According to LDA on r²SCAN geometries, the antiphase boundary on (110) in GaSb in F-43m (with 10×10²⁰ free holes per cm³) (remark: not checked against measurements) has a fault energy per unit area of 155 mJ/m². At the r²SCAN level, the (111) lamella of four hexagonal-stacked layers in aluminum nitride in F-43m, no. 216 (both faces together) (remark: not checked against measurements) shows a fault energy per unit area of -330 mJ/m² and an unrelaxed fault energy of -314 mJ/m². According to r²SCAN, the (110) antiphase boundary in gallium arsenide in F-43m, no. 216 (after sliding sideways from the ideal structure, with 2×10²⁰ free holes per cm³) (remark: not checked against measurements) has a fault energy per unit area of 466 mJ/m². At the HSE06 on r²SCAN geometries level, the IDB* inversion domain boundary on (10-10) in beryllium oxide in P6<sub>3</sub>mc, no. 186 (under 2% compressive biaxial strain in the plane) (remark: not checked against measurements) shows a fault energy per unit area of 272 mJ/m². According to r²SCAN, the triple Shockley stacking fault (5,3) on (0001) in SiC in P63mc (4H polytype, Zhdanov numbers counted towards the Si face) (remark: not checked against measurements) has a fault energy per unit area of -2.7 mJ/m². At the PBEsol on r²SCAN geometries level, the (112) antiphase boundary in nickel monoaluminide in Pm-3m, no. 221 (with a shift of 1/2[11-1]) (remark: the same calculation in r2SCAN missed its lab check) shows a fault energy per unit area of 799 mJ/m². At the PBEsol on r²SCAN geometries level, the intrinsic stacking fault on (111) in ZnTe in F-43m (under 3% compressive strain along the plane's normal, counting the work against that constant stress) (remark: not checked against measurements) shows a fault energy per unit area of 32.5 mJ/m². At the PBEsol on r²SCAN geometries level, the (111) intrinsic stacking fault in iridium in Fm-3m, no. 225 (in a short supercell) (remark: the same calculation in r2SCAN missed its lab check on alloys) shows a fault energy per unit area of 405 mJ/m². At the PBEsol on r²SCAN geometries level, the IDB* inversion domain boundary on (10-10) in cadmium sulfide in P6<sub>3</sub>mc, no. 186 (remark: not checked against measurements) shows a fault energy per unit area of 104 mJ/m². At the HSE06 on r²SCAN geometries level, the (11-20) PSF in zinc sulfide in P6<sub>3</sub>mc, no. 186 (with a shift of 1/2[1-101]) (remark: not checked against measurements) shows a fault energy per unit area of 364 mJ/m². According to PBEsol on r²SCAN geometries, the inversion domain boundary of the type IDB* on (10-10) in CdSe in P63mc (after sliding sideways from the ideal structure) (remark: not checked against measurements) has a fault energy per unit area of 93.2 mJ/m². At the RPBE on r²SCAN geometries level, the (111) planar fault of intrinsic type in a random face-centered cubic Al<sub>0.917</sub>Cu<sub>0.083</sub> alloy (without segregation) (remark: the same calculation in r2SCAN missed its lab check) shows a stacking fault energy of 154 mJ/m².